With DFT (PBE), we obtain for CHfN2Zr2 (space group I4/mmm, No. 139) (on the lattice of Ti2HfCN2) a calculated band gap of 0.00 eV.
Calculations on GeHgNP (space group P-6m2, No. 187) (on the lattice of HgSiNP) with rev-vdW-DF2 yield a calculated band gap of 0.00 eV.
Calculations on FeO4TiZn (space group P4122, No. 91) with PBE+U yield a volume of 11.5 Å³/atom.
Calculations on Ca2O6SnTi (space group Pmm2, No. 25) with r2SCAN meta-GGA (remark: doubtful: it includes the strain energy of another functional's geometry) yield a formation energy of -2.89 eV/atom.